r2SCAN run on Ca3LaMn2Ge2O12 (P-1) finished: V/N = 10.8 Å3/atom